{"formula": "InGeTe", "sg": "R-3m, rhombohedral", "xc": "r2SCAN+rVV10", "absorption of a small sphere in water (400 to 700 nm) [μm²/μm³]": 6.1, "absorption of a small sphere in water (700 to 1350 nm) [μm²/μm³]": 1.2}
{"formula": "BaPdPtSn₂", "sg": "P4/nmm, tetragonal", "xc": "r²SCAN", "absorption of a small sphere in water (400 to 700 nm) [μm²/μm³]": 31, "absorption of a small sphere in water (700 to 1350 nm) [μm²/μm³]": 5.2}
{"formula": "Sc₅PdGa₂", "sg": "I4/mcm, tetragonal", "xc": "r²SCAN", "absorption of a small sphere in water (400 to 700 nm) [μm²/μm³]": 25, "absorption of a small sphere in water (700 to 1350 nm) [μm²/μm³]": 5.2}
{"formula": "CaSn₂Bi₂", "sg": "R-3m, rhombohedral", "xc": "r2SCAN+rVV10", "absorption of a small sphere in water (400 to 700 nm) [μm²/μm³]": 7.0, "absorption of a small sphere in water (700 to 1350 nm) [μm²/μm³]": 2.4}
{"formula": "FeRh2O6", "sg": "P-31m", "xc": "r2SCAN+U", "absorption of a small sphere in water (400 to 700 nm) [μm²/μm³]": 14, "absorption of a small sphere in water (700 to 1350 nm) [μm²/μm³]": 11}
{"formula": "La₃ZnN", "sg": "R-3c, rhombohedral", "xc": "r2SCAN+rVV10", "absorption of a small sphere in water (400 to 700 nm) [μm²/μm³]": 24, "absorption of a small sphere in water (700 to 1350 nm) [μm²/μm³]": 5.8}
{"formula": "Sr₂Cu₆P₃", "sg": "P-62m, hexagonal", "xc": "r²SCAN", "absorption of a small sphere in water (400 to 700 nm) [μm²/μm³]": 15, "absorption of a small sphere in water (700 to 1350 nm) [μm²/μm³]": 5.9}
{"formula": "Hf3NbAl2C2", "sg": "P3m1", "xc": "r²SCAN", "absorption of a small sphere in water (400 to 700 nm) [μm²/μm³]": 14, "absorption of a small sphere in water (700 to 1350 nm) [μm²/μm³]": 6.1}